Calculated properties

| Crystal | Case | Functional | Remark | C_Q (e²qQ/h) of ¹⁷O [MHz] |
|---|---|---|---|---|
| non-crystalline InGaZnO4 formed by cooling at 270 kelvin per picosecond | O atom (bonded to 3 In and 1 Zn; 3.90 Å from the defect) at an O vacancy holding two H (charge 0; as two H on metals; the missing O was bonded to 1 In, 1 Ga and 2 Zn; nearest metals Ga at 1.8 Å, Zn at 2.0 Å, In at 2.2 Å, Zn at 2.3 Å and In at 3.6 Å) | HSE06 on r²SCAN geometries | such values missed their lab check; a learned potential made the glass | 2.50 |